{"formula": "orthorhombic HfTa3Si2", "sg": "Fmm2", "xc": "r2SCAN", "electronic DOS in a window of about ±0.2 eV centered on the Fermi energy [states/eV per atom]": 0.533, "Drude plasma energy ħω_p averaged over directions [eV]": 3.878, "(ρλ)_avg over directions [10⁻¹⁶ Ω m²]": 14.76}
{"formula": "tetragonal GaAlPSb", "sg": "P-4m2", "xc": "PET-MAD-S 1.6+D3(BJ) (machine-learned potential)", "remark": "without LO-TO splitting", "highest-frequency Γ mode without LO–TO splitting [cm-1]": 403}